Simulation summary

We ran r2SCAN+rVV10 on Sr3Ga2P4(101) surface (#15) and found that its ionization energy is 3.88 eV.
When SrCaLaBiO6(010) surface (#7) is calculated with r2SCAN meta-GGA, the ionization energy is 5.78 eV.
When the (110) surface of CaNbO4 (P-1) is calculated with r2SCAN meta-GGA, the ionization energy is 6.17 eV.
When the (100) surface of InVO4 (I41/amd) is calculated with r2SCAN meta-GGA, the ionization energy is 8.11 eV.
We ran r2SCAN meta-GGA on the (010) surface of Mg2InPN4 (Pmn21) and found that its ionization energy is 4.29 eV.
We ran r2SCAN+rVV10 on the (110) surface of CaPbTe2 (P4/mmm) and found that its ionization energy is 4.64 eV.
We ran r2SCAN+rVV10 on c-BAs(110) surface and found that its ionization energy is 5.30 eV.
When the (0001) surface of Sn2As2Se5 (P-3m1) is calculated with r2SCAN+rVV10, the ionization energy is 5.20 eV.
When K2Cu4S3(100) surface (#12) is calculated with r2SCAN meta-GGA, the ionization energy is 1.58 eV.
We ran r2SCAN+rVV10 on Na2Se2O7(100) surface (#2) and found that its ionization energy is 7.97 eV.
When MgZn4S5(11-20) surface (#156) is calculated with r2SCAN meta-GGA, the ionization energy is 6.35 eV.
We ran r2SCAN+rVV10 on BaIn2Te4(100) surface (#97) and found that its ionization energy is 5.69 eV.
When AgGa2AsSe2(001) surface (#119) is calculated with r2SCAN+rVV10, the ionization energy is 4.99 eV.
When the (110) surface of ZrCoBi (F-43m) (no spin) is calculated with r2SCAN meta-GGA, the ionization energy is 4.06 eV.
We ran r2SCAN+rVV10 on SbPO2F6(101) surface (#2) and found that its ionization energy is 10.24 eV.
We ran r2SCAN+rVV10 on TlBiTe2(0001) surface (#166) and found that its ionization energy is 4.27 eV.